Simulation summary

r2SCAN gives tetragonal Ru5Sc2B2As (space group P4/mbm) a 3d-projected local density of states at the Fermi level per eV per scandium atom of 0.28, a 4d-projected local density of states at the Fermi level per eV per ruthenium atom of 0.81, a 2p-projected local density of states at the Fermi level per eV per boron atom of 0.11, a 4s-projected local density of states at the Fermi level per eV per arsenic atom of 0.011 and a 4p-projected local density of states at the Fermi level per eV per arsenic atom of 0.11.

r2SCAN+rVV10 predicts that MnNbS4 (space group C2/m) has a 3d-projected local density of states at the Fermi level per eV per manganese atom of 0.35, a 4d-projected local density of states at the Fermi level per eV per niobium atom of 0.73 and a 3p-projected local density of states at the Fermi level per eV per sulfur atom of 0.19.